First-principles data

gas-phase dissociative electron attachment e⁻ + GeCl3(Me-amd) → GeCl3⁻ + Me-amd, Me-amd: N,N'-dimethylacetamidinato by r²SCAN-D4//ωB97X-D3(BJ) (remark: not checked against measurements) -> thermodynamic threshold (T = 0 K) -0.66 eV
CN-covered Sc/Si-terminated ScSi(010) (c < a < b setting), 1.16 nm² cell by optB88-vdW//rev-vdW-DF2 (remark: not checked against measurements; the surface itself rearranges; may be far too high, as forms that rebuild the surface were set aside) -> mean formation energy per adsorbate at 8.6 per nm², referenced to CH<sub>4</sub>(g), NH<sub>3</sub>(g) and H<sub>2</sub>(g) 1.87 eV, mean formation energy per adsorbate at 9.5 per nm², referenced to CH<sub>4</sub>(g), NH<sub>3</sub>(g) and H<sub>2</sub>(g) 2.00 eV, mean formation energy per adsorbate at 10.3 per nm², referenced to CH<sub>4</sub>(g), NH<sub>3</sub>(g) and H<sub>2</sub>(g) 2.24 eV
amorphous indium gallium zinc oxide with an atomic ratio of In:Ga:Zn = 3:1:1, In atom (bonded to 5 O at 2.05 to 2.31 Å) (the lower in coupling of 2 such), defect-free, quenched sample 2 by HSE06 on r²SCAN geometries (remark: such values missed their lab check, which had only other elements; a learned potential made the glass) -> ¹¹⁵In NQCC (C_Q) -266 MHz
the gas-phase dissociative electron attachment e⁻ + Sn(vinyl)3 → Sn(vinyl)2 + C2H3⁻ by r²SCAN-D4//ωB97X-D3(BJ) (remark: not checked against measurements) -> thermodynamic threshold (T = 0 K) 1.33 eV
second intermediate in the aqueous cleavage of the Si-O bond of Si(NH2)3-OSiH3 (a cluster model of silicon oxynitride) by water (helped by H3PO4), 3 further explicit waters, etchant at 1 mol/L, associative path; at this point: adduct by B3LYP-D4/C-PCM -> Si–O_LG distance (LG: leaving group) 1.696 Å
Mo(110) with adsorbed cyclo-C(CH<sub>3</sub>)(O)CHCHCHCHCH by rev-vdW-DF2 (remark: this method missed its lab check) -> energy of formation from CH<sub>4</sub>(g), H<sub>2</sub>O(g) and H<sub>2</sub>(g) 4.26 eV
gas-phase dissociative electron attachment e⁻ + Ge(CH2tBu)Cl3 → GeCl3 + CH2tBu⁻ by ωB97M-V//ωB97X-D3(BJ) (remark: not checked against measurements) -> thermodynamic threshold (T = 0 K) 3.17 eV
gaseous Pt(CO)3(NH3)⁺, doublet, cation of: amminetricarbonylplatinum by ωB97X-D3(BJ) -> maximum bond angle θ(C-Pt-N) 154 degrees
tungsten (Im-3m, no. 229) by r2SCAN (remark: not checked against measurements) -> area-normalized bulk ballistic conductance G<sub>bal</sub>/A along [1-21] at 300 K 0.827 ×10¹⁵ S/m²
MoOCl<sub>2</sub> → MoOCl + Cl (gas phase) by r²SCAN-D4//ωB97X-D3(BJ) (remark: not checked against measurements) -> dissociation energy at 0 K 4.45 eV
C14 SrMg<sub>2</sub>, r2SCAN structure by r²SCAN + Boltzmann transport with a constant mean free path (remark: this method missed its lab check) -> 295 K ordinary Hall coeff. (low field, B along a, − for electrons, + for holes) 10.5 ×10⁻¹⁰ m³/C, 295 K low-field ordinary Hall coefficient (B along c, electrons negative, holes positive) 2.53 ×10⁻¹⁰ m³/C, ordinary R<sub>H</sub> at 295 K (low-field limit, directional average, negative if electron-like) 7.85 ×10⁻¹⁰ m³/C
α-alumina (R-3c, no. 167), C–O complex (C<sub>Al</sub>–O<sub>i</sub>), charge 0, spin 1/2, about C1 symmetry, nucleus: Al with 6 O at 1.80 to 2.02 Å, 1.86 Å from the atom with the most spin by PBEsol on HSE06 geometries (remark: this charge is never the stable one; the sign means little, as η is near 1) -> ²⁷Al C<sub>Q</sub> 7.61 MHz
amorphous SiO<sub>2</sub> with a surface OH density of 4.1 nm⁻², Si atom (in C7H20NSi, which has no bond to the surface; bonded to 3 C and N) of reacted SiMe3(NEt2) (turned into C7H20NSi (with H from the slab, with no bond to the surface)), coverage 0.69 per nm² by PBEsol ΔSCF on r²SCAN+rVV10 geometries (remark: not checked against measurements; one small patch, and a learned potential made the glass; the surface is metastable, as it has a lower form; other products may be lower) -> core-level Si 2p3/2 binding-energy shift (relative to Si bonded to N and 3 C in gaseous SiMe3(NEt2)) 0.99 eV
OH-terminated amorphous TiO<sub>2</sub> (4.1 OH nm⁻²), reaction O-H* + Ru(EtCp)2 → O-Ru(EtCp)* + EtCpH (Ru(EtCp)2 = bis(ethylcyclopentadienyl)ruthenium) at a full inhibitor layer of acetylacetone (enol) (bound by Hacac + OH* → C5H7O2* + H2O; 2.0 per nm²), 1.46 nm² cell, gas at 10 Pa by transition-state theory on optB88-vdW//r²SCAN+rVV10 (remark: not checked against measurements; from a constrained structure, not a true saddle; one patch of a glass that a learned potential made; with estimated vibrations) -> log10(r<sub>net</sub> / s⁻¹) per site at 150 °C, competing reactions neglected -20.9, log10(r<sub>net</sub> / s⁻¹) per site at 250 °C, competing reactions neglected -15.9, log10(r<sub>net</sub> / s⁻¹) per site at 350 °C, competing reactions neglected -13.6
gas-phase DEA channel NbF<sub>5</sub>(AsH<sub>3</sub>) + e⁻ → NbF<sub>5</sub>⁻ + AsH<sub>3</sub> by PBE0-D3(BJ)//ωB97X-D3(BJ) (remark: not checked against measurements) -> thermodynamic threshold (T = 0 K) -1.43 eV
regular Al-O bond near the a-HfO<sub>2</sub>/a-Al<sub>2</sub>O<sub>3</sub> interface, 1.3 Å into the amorphous Al2O3 from interface 1, total charge 0, reaction: Al-O + H2 → Al-H + H-O by r²SCAN + harmonic transition-state theory (remark: one path at one site in one model; the bonds that change differ from those named; only H's modes are counted, with one too many at the saddle; no tunnelling; not checked against measurements) -> deuterium kinetic isotope effect (k<sub>H</sub>/k<sub>D</sub>) on the forward rate constant at 125 °C 1.4, deuterium kinetic isotope effect (k<sub>H</sub>/k<sub>D</sub>) on the forward rate constant at 400 °C 1.3, k<sub>r</sub>,H/k<sub>r</sub>,D at 125 °C 1.6, k<sub>r</sub>,H/k<sub>r</sub>,D at 400 °C 1.2